DFT results

With DFT (PBEsol), we obtain for YRuAl in P-62m an elastic stiffness constant C$_{33}$ of 157.4 GPa, an elastic stiffness constant C$_{44}$ of 57.41 GPa, a Poisson's ratio from the Hill-averaged bulk and shear moduli of 0.344, a longitudinal wave velocity of the polycrystalline aggregate of 5.175 km s⁻¹, a polycrystalline shear wave velocity of 2.526 km s⁻¹ and a θ$_{D}$ from elastic constants of 319.9 K.
With hybrid DFT (HSE06), we obtain for Cs1 In2 Rb3 Te4 Tl2 in Pm a theoretical min. direct gap of 1.706 eV.